DFT results

compound; case; theory; remark; result
cleavage of hydrogen from surface-bound HCO, with CO and H both staying adsorbed, on Al₃Ti(110) terminated by aluminum; -; optB88-vdW//rev-vdW-DF2; the same calculation in rev-vdW-DF2 missed its lab check; activation barrier relative to the adsorbed reactant 0.64 eV
dissociation step acacH(ad) → acac(ad) + H(ad) on the Ir(211) facet; Hacac: acetylacetone (enol), acac: acetylacetonate; RPBE//rev-vdW-DF2; -; "activation barrier relative to the adsorbed reactant 0.77 eV; E_a,app (from the gas-phase reactant) -0.03 eV"
splitting of SiIN(CH₃)₂* into N(CH₃)₂* and SiI* on the C54-TiSi₂(111) surface with silicon as the outermost layer; -; RPBE//rev-vdW-DF2; -; activation barrier relative to the adsorbed reactant 0.55 eV
the reaction Ru(CH3C(O)CHC(CH2)O)(acac)2* → Ru(acac)2* + CH3C(O)CHC(CH2)O* on Ru(0001); acac: acetylacetonate; optB88-vdW//rev-vdW-DF2; "the same calculation in rev-vdW-DF2 missed its lab check; close to its periodic image, so may depend on the cell's size; the barrier may be too low, as DFT didn't follow the whole path"; activation barrier relative to the adsorbed reactant 0.57 eV
surface reaction Al(acac)Cl₂(ads) → AlCl₂(ads) + acac(ads) on Al₃Sc(111) with Al/Sc termination; acac: acetylacetonate; r2SCAN+rVV10//rev-vdW-DF2; the same calculation in rev-vdW-DF2 missed its lab check; "activation barrier relative to the adsorbed reactant 0.78 eV; E_a,app (from the gas-phase reactant) -1.14 eV"
the reaction NH3* → NH2* + H* on Mo(110) precovered with 6.2 Br per nm²; 1.12 nm² cell; r2SCAN+rVV10//rev-vdW-DF2; the same calculation in rev-vdW-DF2 missed its lab check on clean surfaces' barriers; "activation barrier relative to the adsorbed reactant 1.05 eV; E_a of the reverse step, with the products adsorbed apart as the reference 1.72 eV; difference in gas-referenced transition-state energy between the covered and clean surfaces (covered − clean) 0.27 eV"
reaction Ti(N(CH3)2)* → Ti* + N(CH3)2* on Si-terminated TiSi(210) (axes b < c < a); -; RPBE//rev-vdW-DF2; -; activation barrier relative to the adsorbed reactant 1.04 eV
bond-breaking step that turns adsorbed AlHCl₂ into adsorbed AlHCl plus chlorine adatom on Al/Ir-terminated IrAl(110); -; RPBE//rev-vdW-DF2; a bond is so stretched that an adsorbate may be little more than its pieces; activation barrier relative to the adsorbed reactant 0.41 eV
bond-breaking step that turns adsorbed CH₃Cl into adsorbed CH₃ plus chlorine adatom on Ni/Si-terminated NiSi(111); -; RPBE//rev-vdW-DF2; the reactant is unbound in this method, so this means little; activation barrier relative to the adsorbed reactant 0.46 eV
N₂H₄* → NH₂NH* + H* on acac-precovered Rh(111) (1.3 acac/nm²); 1.57 nm² cell, acac: acetylacetonate; r2SCAN+rVV10//rev-vdW-DF2; "the same calculation in rev-vdW-DF2 missed its lab check on clean surfaces' barriers; the slab's lower magnetic state isn't used"; "activation barrier relative to the adsorbed reactant 1.02 eV; E_a of the reverse step, with the products adsorbed apart as the reference 1.31 eV"
surface reaction MoF₄_ads → MoF₃_ads + F_ads on tetragonal MoSi₂(110) terminated by both Mo and Si atoms; -; rev-vdW-DF2; this method missed its lab check; activation barrier relative to the adsorbed reactant 0.84 eV
Co(CH₂CCH₂)(CO)₃* dissociation into Co(CH₂CCH₂)(CO)₂* and CO* on Co(0001); -; optB88-vdW//rev-vdW-DF2; the same calculation in rev-vdW-DF2 missed its lab check; activation barrier relative to the adsorbed reactant 0.14 eV
reaction Rh(acac)(CO)2* → Rh(acac)(CO)* + CO* on Al/Rh-terminated RhAl(110); acac: acetylacetonate; optB88-vdW//rev-vdW-DF2; the same calculation in rev-vdW-DF2 missed its lab check; "activation barrier relative to the adsorbed reactant 0.46 eV; E_a,app (from the gas-phase reactant) -2.23 eV"
reaction HMe-amd* → Me-amd* + H* on Al/Ni-terminated NiAl(110); HMe-amd: N,N'-dimethylacetamidine, Me-amd: N,N'-dimethylacetamidinate; RPBE//rev-vdW-DF2; the reactant is unbound in this method, so this means little; activation barrier relative to the adsorbed reactant 0.16 eV
reaction Mo(N(CH3)2)2(NH3)* → Mo(HN(CH3)2)(N(CH3)2)(NH2)* on Mo/N-terminated β-Mo2N(001); -; optB88-vdW//rev-vdW-DF2; "the same calculation in rev-vdW-DF2 missed its lab check; close to its periodic image, so may depend on the cell's size; further bonds break past the saddle"; activation barrier relative to the adsorbed reactant 1.30 eV
bond-breaking step that turns adsorbed AlH₂F into adsorbed AlH₂ plus fluorine adatom on Al/Co-terminated CoAl(110); -; rev-vdW-DF2; this method missed its lab check; "activation barrier relative to the adsorbed reactant 1.37 eV; E_a,app (from the gas-phase reactant) -2.08 eV"
splitting of Ti(HCl)NCl* into TiNCl* + HCl* on the mixed nitrogen/titanium-terminated TiN(100) surface; -; optB88-vdW//rev-vdW-DF2; "the same calculation in rev-vdW-DF2 missed its lab check; freeing the products takes more than this barrier; a reactant or product has no intact minimum"; activation barrier relative to the adsorbed reactant 0.13 eV
reaction Rh(Cp)* → Rh* + (Cp)* on Si-terminated MnP-type RhSi(011) (axes b < a < c); -; rev-vdW-DF2; "this method missed its lab check; DFT didn't follow the whole path"; activation barrier relative to the adsorbed reactant 1.83 eV
reaction Al(CH3CH(CH2)CH3)2(acac)* → Al(CH3CH(CH2)CH3)(acac)* + CH3CH(CH2)CH3* on Al-terminated θ-CuAl2(001); acac: acetylacetonate; r2SCAN+rVV10//rev-vdW-DF2; "the same calculation in rev-vdW-DF2 missed its lab check; the saddle has no imaginary mode on a rigid slab"; "activation barrier relative to the adsorbed reactant 0.44 eV; E_a,app (from the gas-phase reactant) -1.60 eV"
cleavage of hydrogen from surface-bound SiH₃I, with SiH₂I and H both staying adsorbed, on NiSi₂(111) terminated by silicon; -; r2SCAN+rVV10//rev-vdW-DF2; the same calculation in rev-vdW-DF2 missed its lab check; "activation barrier relative to the adsorbed reactant 0.53 eV; E_a,app (from the gas-phase reactant) 0.15 eV"
cleavage of iodine from surface-bound SiBrI, with SiBr and I both staying adsorbed, on TaSi₂(10-12) terminated by silicon; -; RPBE//rev-vdW-DF2; -; activation barrier relative to the adsorbed reactant 0.05 eV
SiCl* → Cl* + Si* on Co/Si-terminated CoSi(100); -; optB88-vdW//rev-vdW-DF2; the same calculation in rev-vdW-DF2 missed its lab check; activation barrier relative to the adsorbed reactant 0.09 eV